Simulation summary

Task: estimate the ωB97M-V/SMD//B3LYP-D4 result for the aqueous cleavage of the Si-N bond of Si(SiH3)3-NHSiH3 (a cluster model of silicon-rich nitride) by water (helped by H3PO4) (3 further explicit waters, etchant at 1 mol/L, direct path with no adduct) (remark: this method missed its lab check; the change with temperature is unreliable; ωB97M-V's Si-N barriers are far below those from measured etch rates).
Answer: Gibbs energy barrier at 80 °C (largest rise from the reactants or any minimum reached first) 50.7 kJ/mol, log10 of the Eyring rate per bond in s⁻¹ (80 °C, 1 mol/L of etchant) 5.4, Gibbs energy barrier at 160 °C (largest rise from the reactants or any minimum reached first) 66.9 kJ/mol and log10 of the Eyring rate per bond in s⁻¹ (160 °C, 1 mol/L of etchant) 4.9

Task: estimate the ωB97M-V/SMD//B3LYP-D4 result for the aqueous cleavage of the Cd-Se bond of Cd(OH)(H2O)2-SeH (a cluster model of CdSe) by OH⁻ (3 further explicit waters, etchant at 1 mol/L, hydrolysis) (remark: this method missed its lab check; the change with temperature is unreliable; the metal has fewer neighbors than in many solids, so may react far more easily than its film; the metal may hold too few waters; ωB97M-V's barriers on metals are below measured ones).
Answer: Gibbs energy barrier at 80 °C (largest rise from the reactants or any minimum reached first) 57.5 kJ/mol and log10 of the Eyring rate per bond in s⁻¹ (80 °C, 1 mol/L of etchant) 4.4

Task: estimate the ωB97M-V/SMD//B3LYP-D4 result for the cleavage of the Si–Br bond in the Si(SiH3)3–Br cluster model of halogen-etched silicon by HF2⁻ in aqueous solution (4 further explicit waters, etchant at 1 mol/L, associative path) (remark: this method missed its lab check; the change with temperature is unreliable; rough, as its top isn't a saddle).
Answer: Gibbs energy barrier at 80 °C (largest rise from the reactants or any minimum reached first) 25.0 kJ/mol and log10 of the Eyring rate per bond in s⁻¹ (80 °C, 1 mol/L of etchant) 9.2

Task: estimate the ωB97M-V/SMD//B3LYP-D4 result for the cleavage by aqueous HCl of the Ti–N bond in a TiF3-NHTi(OH)3 cluster modeling the oxidized surface of titanium nitride (3 further explicit waters, etchant at 1 mol/L, its parts already together, a path on which the metal first binds the new group) (remark: this method missed its lab check; the change with temperature is unreliable; the metal has fewer neighbors than in many solids, so may react far more easily than its film; the metal may hold too few waters; ωB97M-V's barriers on metals are below measured ones; forms with a further bridge, which can be much lower, were left out).
Answer: Gibbs energy barrier at 80 °C (largest rise from the reactants or any minimum reached first) 37.5 kJ/mol and log10 of the Eyring rate per bond in s⁻¹ (80 °C, 1 mol/L of preassociated etchant) 7.3

Q: What does ωB97M-V/SMD//B3LYP-D4 give for OH⁻-mediated Hf–O bond cleavage in Hf(OH)3–OZr(OH)3 in water, a cluster model of doped or mixed HfO2 (3 further explicit waters, etchant at 1 mol/L, hydrolysis) (remark: this method missed its lab check; the change with temperature is unreliable; the metal has fewer neighbors than in many solids, so may react far more easily than its film; the metal may hold too few waters; ωB97M-V's barriers on metals are below measured ones; forms with a further bridge, which can be much lower, were left out)?
A: The Gibbs energy barrier at 80 °C (largest rise from the reactants or any minimum reached first) is 64.2 kJ/mol and the log10 of the Eyring rate per bond in s⁻¹ (80 °C, 1 mol/L of etchant) is 3.4.

Q: What does ωB97M-V/SMD//B3LYP-D4 give for the aqueous cleavage of the Si-O bond of Si(OH)3-OH by water (helped by F⁻) (3 further explicit waters, etchant at 1 mol/L, associative path) (remark: this method missed its lab check; the change with temperature is unreliable)?
A: The Gibbs energy barrier at 80 °C (largest rise from the reactants or any minimum reached first) is 94.6 kJ/mol and the log10 of the Eyring rate per bond in s⁻¹ (80 °C, 1 mol/L of etchant) is -1.1.

Q: What does ωB97M-V/SMD//B3LYP-D4 give for the aqueous oxidation of the Ge-Si bond of Ge(SiH3)(OH)2-SiH3 (a cluster model of SiGe) by H2O2 (no further explicit waters, etchant at 1 mol/L, multistep oxidation) (remark: this method missed its lab check; the change with temperature is unreliable; ωB97M-V's barriers for Ge and SiGe are far above those from measured etch rates)?
A: The Gibbs energy barrier at 80 °C (largest rise from the reactants or any minimum reached first) is 118.6 kJ/mol and the log10 of the Eyring rate per bond in s⁻¹ (80 °C, 1 mol/L of etchant) is -4.7.

Q: What does ωB97M-V/SMD//B3LYP-D4 give for neutral In–N bond hydrolysis in In(OH)F(H2O)–NHIn(OH)2(H2O) (InN cluster model) in water (3 further explicit waters, in pure water, hydrolysis) (remark: this method missed its lab check; the change with temperature is unreliable; the metal has fewer neighbors than in many solids, so may react far more easily than its film; the metal may hold too few waters; ωB97M-V's barriers on metals are below measured ones; forms with a further bridge, which can be much lower, were left out)?
A: The Gibbs energy barrier at 80 °C (largest rise from the reactants or any minimum reached first) is 65.1 kJ/mol, the log10 of the Eyring rate per bond in s⁻¹ (80 °C, in pure water) is 3.2 and the Gibbs energy barrier at 160 °C (largest rise from the reactants or any minimum reached first) is 67.4 kJ/mol.

Task: estimate the ωB97M-V/SMD//B3LYP-D4 result for the aqueous cleavage of the Si-O bond of Si(OH)3-OB(OH)3⁻ (a cluster model of borosilicate glass) by water (helped by NH3) (3 further explicit waters, etchant at 1 mol/L, associative path) (remark: this method missed its lab check; the change with temperature is unreliable).
Answer: Gibbs energy barrier at 80 °C (largest rise from the reactants or any minimum reached first) 77.1 kJ/mol and log10 of the Eyring rate per bond in s⁻¹ (80 °C, 1 mol/L of etchant) 1.5

Q: What does ωB97M-V/SMD//B3LYP-D4 give for the wet-etch step in which HF in water breaks the Si-N bond of the SiCN cluster model SiF3-N(CH3)SiH3 (3 further explicit waters, etchant at 1 mol/L, associative path) (remark: this method missed its lab check; the change with temperature is unreliable; ωB97M-V's Si-N barriers are far below those from measured etch rates)?
A: The Gibbs energy barrier at 80 °C (largest rise from the reactants or any minimum reached first) is 49.1 kJ/mol and the log10 of the Eyring rate per bond in s⁻¹ (80 °C, 1 mol/L of etchant) is 5.6.

Task: estimate the ωB97M-V/SMD//B3LYP-D4 result for Mo-O bond breaking by acid hydrolysis (H3O⁺, aqueous) in the MoO2(OH)-OMoO2OH cluster model of MoO3 (4 further explicit waters, etchant at 1 mol/L, hydrolysis) (remark: this method missed its lab check; the change with temperature is unreliable; the metal has fewer neighbors than in many solids, so may react far more easily than its film; the metal may hold too few waters; ωB97M-V's barriers on metals are below measured ones; forms with a further bridge, which can be much lower, were left out).
Answer: Gibbs energy barrier at 80 °C (largest rise from the reactants or any minimum reached first) 54.8 kJ/mol, log10 of the Eyring rate per bond in s⁻¹ (80 °C, 1 mol/L of etchant) 4.8, Gibbs energy barrier at 160 °C (largest rise from the reactants or any minimum reached first) 72.0 kJ/mol and log10 of the Eyring rate per bond in s⁻¹ (160 °C, 1 mol/L of etchant) 4.3

Q: What does ωB97M-V/SMD//B3LYP-D4 give for the NH3-aided aqueous reaction of water with the SiCN model cluster Si(CH3)(NH2)2-NHSiH3 that breaks the Si–N bond (3 further explicit waters, etchant at 1 mol/L, associative path) (remark: this method missed its lab check; the change with temperature is unreliable; ωB97M-V's Si-N barriers are far below those from measured etch rates)?
A: The Gibbs energy barrier at 80 °C (largest rise from the reactants or any minimum reached first) is 93.9 kJ/mol and the log10 of the Eyring rate per bond in s⁻¹ (80 °C, 1 mol/L of etchant) is -1.0.

Q: What does ωB97M-V/SMD//B3LYP-D4 give for the aqueous cleavage of the Si-C bond of Si(CH3)(OH)2-CH3 (a cluster model of a low-k organosilicate) by HF2⁻ (3 further explicit waters, etchant at 1 mol/L, associative path) (remark: this method missed its lab check; the change with temperature is unreliable)?
A: The Gibbs energy barrier at 80 °C (largest rise from the reactants or any minimum reached first) is 162.2 kJ/mol and the log10 of the Eyring rate per bond in s⁻¹ (80 °C, 1 mol/L of etchant) is -11.1.

Q: What does ωB97M-V/SMD//B3LYP-D4 give for the reaction in water of the HF2⁻ anion with the silicon nitride model compound SiF3-N(SiH3)2 to break the Si–N bond (6 further explicit waters, etchant at 1 mol/L, associative path) (remark: this method missed its lab check; the change with temperature is unreliable; rough, as its top isn't a saddle; ωB97M-V's Si-N barriers are far below those from measured etch rates)?
A: The Gibbs energy barrier at 80 °C (largest rise from the reactants or any minimum reached first) is 48.2 kJ/mol and the log10 of the Eyring rate per bond in s⁻¹ (80 °C, 1 mol/L of etchant) is 5.7.

Q: What does ωB97M-V/SMD//B3LYP-D4 give for the aqueous cleavage of the Si-N bond of Si(NH2)2(OH)-NH2 (a cluster model of silicon nitride) by water (helped by NH3) (3 further explicit waters, etchant at 1 mol/L, direct path with no adduct) (remark: this method missed its lab check; the change with temperature is unreliable; ωB97M-V's Si-N barriers are far below those from measured etch rates)?
A: The Gibbs energy barrier at 80 °C (largest rise from the reactants or any minimum reached first) is 69.1 kJ/mol and the log10 of the Eyring rate per bond in s⁻¹ (80 °C, 1 mol/L of etchant) is 2.6.

Task: estimate the ωB97M-V/SMD//B3LYP-D4 result for the aqueous oxidation of the SiHF-Si back bond at an edge site of an H-capped Si10 cluster modelling silicon (100), by H2O2 with HCl (3 further explicit waters, etchant at 1 mol/L, its parts already together, one-step oxidation) (remark: this method missed its lab check; the change with temperature is unreliable).
Answer: Gibbs energy barrier at 80 °C (largest rise from the reactants or any minimum reached first) 96.3 kJ/mol and log10 of the Eyring rate per bond in s⁻¹ (80 °C, 1 mol/L of preassociated etchant) -1.4

Task: estimate the ωB97M-V/SMD//B3LYP-D4 result for the aqueous cleavage of the Ge-Si bond of GeH2(SiH3)-SiH3 (a cluster model of SiGe) by OH⁻ (4 further explicit waters, etchant at 1 mol/L, direct path with no adduct) (remark: this method missed its lab check; the change with temperature is unreliable; ωB97M-V's barriers for Ge and SiGe are far above those from measured etch rates).
Answer: Gibbs energy barrier at 80 °C (largest rise from the reactants or any minimum reached first) 129.4 kJ/mol and log10 of the Eyring rate per bond in s⁻¹ (80 °C, 1 mol/L of etchant) -6.3

Q: What does ωB97M-V/SMD//B3LYP-D4 give for the aqueous cleavage of the Si-O bond of Si-OH at a corner of the cage Si4O6, whose other corners bear H (a cluster model of SiO2) by HF2⁻ (3 further explicit waters, etchant at 1 mol/L, associative path) (remark: this method missed its lab check; the change with temperature is unreliable)?
A: The Gibbs energy barrier at 80 °C (largest rise from the reactants or any minimum reached first) is 39.5 kJ/mol and the log10 of the Eyring rate per bond in s⁻¹ (80 °C, 1 mol/L of etchant) is 7.0.

Q: What does ωB97M-V/SMD//B3LYP-D4 give for the aqueous cleavage of the Si-As bond of SiH2(OH)-AsH2 (a cluster model of arsenic-doped silicon) by OH⁻ with N(CH3)4⁺ (3 further explicit waters, etchant at 1 mol/L, its parts already together, associative path) (remark: this method missed its lab check; the change with temperature is unreliable)?
A: The Gibbs energy barrier at 80 °C (largest rise from the reactants or any minimum reached first) is 62.3 kJ/mol and the log10 of the Eyring rate per bond in s⁻¹ (80 °C, 1 mol/L of preassociated etchant) is 3.7.

Q: What does ωB97M-V/SMD//B3LYP-D4 give for the aqueous oxidation of the Si-H bond of Si(OSiH3)2(SiH3)-H (a cluster model of silicon's native oxide) by peracetic acid with HF (3 further explicit waters, etchant at 1 mol/L, its parts already together, multistep oxidation) (remark: this method missed its lab check; the change with temperature is unreliable)?
A: The Gibbs energy barrier at 80 °C (largest rise from the reactants or any minimum reached first) is 117.3 kJ/mol and the log10 of the Eyring rate per bond in s⁻¹ (80 °C, 1 mol/L of preassociated etchant) is -4.5.

Task: estimate the ωB97M-V/SMD//B3LYP-D4 result for the aqueous oxidation of the Si-H bond of Si(SiH3)(SnH3)(OH)-H (a cluster model of SiGeSn) by H2O2 (3 further explicit waters, etchant at 1 mol/L, one-step oxidation) (remark: this method missed its lab check; the change with temperature is unreliable; a lower path may exist).
Answer: Gibbs energy barrier at 80 °C (largest rise from the reactants or any minimum reached first) 145.7 kJ/mol and log10 of the Eyring rate per bond in s⁻¹ (80 °C, 1 mol/L of etchant) -8.7

Task: estimate the ωB97M-V/SMD//B3LYP-D4 result for aq. HO2⁻ oxidation of SiH2(GeH3)-GeH3 (Si-Ge bond, cluster model for SiGe) (1 further explicit water, etchant at 1 mol/L, multistep oxidation) (remark: this method missed its lab check; the change with temperature is unreliable; with so few waters the barrier may be far off; ωB97M-V's barriers for Ge and SiGe are far above those from measured etch rates).
Answer: Gibbs energy barrier at 80 °C (largest rise from the reactants or any minimum reached first) 47.0 kJ/mol and log10 of the Eyring rate per bond in s⁻¹ (80 °C, 1 mol/L of etchant) 5.9

Task: estimate the ωB97M-V/SMD//B3LYP-D4 result for the aqueous-phase reaction of H3PO4 with the cyclic silicon nitride cluster Si(NH2)2NH(SiH2NH)3 that breaks the Si–N bond of Si(NH2)2-NH (3 further explicit waters, etchant at 1 mol/L, associative path) (remark: this method missed its lab check; the change with temperature is unreliable; ωB97M-V's Si-N barriers are far below those from measured etch rates).
Answer: Gibbs energy barrier at 80 °C (largest rise from the reactants or any minimum reached first) 31.9 kJ/mol, log10 of the Eyring rate per bond in s⁻¹ (80 °C, 1 mol/L of etchant) 8.1, Gibbs energy barrier at 160 °C (largest rise from the reactants or any minimum reached first) 48.8 kJ/mol and log10 of the Eyring rate per bond in s⁻¹ (160 °C, 1 mol/L of etchant) 7.1

Q: What does ωB97M-V/SMD//B3LYP-D4 give for solution-phase oxidation of the Si-Si linkage of SiH3-SiH3 (a molecular cluster representing silicon) by Cl2 in water (3 further explicit waters, etchant at 1 mol/L, one-step oxidation) (remark: this method missed its lab check; the change with temperature is unreliable)?
A: The Gibbs energy barrier at 80 °C (largest rise from the reactants or any minimum reached first) is 107.5 kJ/mol and the log10 of the Eyring rate per bond in s⁻¹ (80 °C, 1 mol/L of etchant) is -3.0.